Simulation summary

When Ba3UO6 [R-3] is calculated with DFT-PBE, the formation energy is -3.06 eV per atom. Experimentally, Ba3UO6 (phase not stated) has a formation enthalpy of -3210.4 kJ/mol (298.15 K, solution calorimetry).